First-principles data

| Formula | System | Method | Remark | Result |
|---|---|---|---|---|
| N at the Σ19 (116)[1-10] symmetric tilt grain boundary in bcc Mo | most stable site, one solute atom per 0.61 nm² | r²SCAN | - | nearest Mo neighbour distance from the N solute 2.08 Å; net atomic charge of the N solute (Bader) -1.50 e; nitrogen solute atomic volume from Voronoi analysis 10.2 Å^3 |
| N segregant at the coincidence interface between Mo(110) and β-Si₃N₄(0001) | most stable site, one solute atom per 1.05 nm², matched at 15:2 surface cells, rotated by 19.5°, Si3N4 strained by 3.6% and 1.5% | r²SCAN | an idealized interface, with no sites tried inside the Si3N4 | nearest Mo neighbour distance from the N solute 1.95 Å; net atomic charge of the N solute (Bader) -1.46 e; local magnetic moment of the N solute from Hirshfeld analysis 0.00 μ_B; nitrogen solute atomic volume from Voronoi analysis 10.6 Å^3 |